DFT results

DFT-r2SCAN gives a neutral native Sn interstitial (Sn_{i}) in SnSi2Ge3 in #8 (36-site supercell) a theoretical gap between filled and empty levels of 0.000 eV. DFT-PBEsol predicts that Ni2CuAl3 in Cmmm has a lattice constant a of 4.081 Å, a lattice constant b of 12.27 Å, a lattice constant c of 2.894 Å, a density of 6.003 g/cm³, a mean distance to the nearest neighbour of 2.481 Å and a shortest distance between two atoms of 2.474 Å.